r2SCAN+rVV10 predicts that C10H14Cu2I2N4Se2 in P2_1/c has an energy above hull of 210 meV/atom, a cohesive energy of 4.36 eV/atom, a density of 3.04 g/cm³ and a formation energy with spin-orbit coupling of -0.073 eV/atom.
HSE06 hybrid DFT predicts that FeTiSbO6 in P-31c has a calculated band gap of 3.4 eV.
r2SCAN meta-GGA gives DyAuPb in F-43m a sunlight absorbed by an opaque piece of 47 %, a daylight through a 10 nm film of 16 % and a mean interband ε2 from 800 to 2500 nm of 14.
r2SCAN+rVV10 gives HgSnSe in Cmcm an absorption of a small sphere in water (400 to 700 nm) of 8.1 μm²/μm³ and an absorption of a small sphere in water (700 to 1350 nm) of 2.0 μm²/μm³.
r2SCAN meta-GGA gives Cu3ZrSe4 in Amm2 an electrons per atom (filled shells, Cu 3d) of 9.7, a band centre from the Fermi level (filled shells, Cu 3d) of -2.21 eV, an electrons per atom (filled shells, Zr 4d) of 2.7, an electrons per atom (filled shells, Se 4p) of 4.7 and a band centre from the Fermi level (filled shells, Se 4p) of -3.34 eV.
r2SCAN+U gives MnCr2TaO8 in Cmmm a quadrupole coupling size (Cr) of 17.4 MHz, a highest NQR line (Cr) of 9.51 MHz, a field gradient Vzz (Ta) of 25.3 ×10²¹ V/m², a field gradient's asymmetry (Ta) of 0.10, a quadrupole coupling size (Ta) of 1937 MHz and a highest NQR line (Ta) of 415 MHz.
r2SCAN meta-GGA predicts that CaMgAu6 in P4/mmm has a quadrupole coupling size (Mg) of 1.11 MHz and a highest NQR line (Mg) of 0.333 MHz.
HSE06 hybrid DFT predicts that Ta3O7F in Cmmm has a calculated least direct gap of 3.52 eV, a calculated band gap with spin-orbit coupling of 3.49 eV and a calculated least direct gap with spin-orbit coupling of 3.51 eV.